Simulation summary

PET-OMAD-S (machine-learned potential) predicts that Hf6CN2 in P-31m has a bulk modulus B of 154 GPa.
SevenNet-0 (machine-learned potential) gives SrY₂O₄ in No. 63 a bulk modulus B of 111 GPa.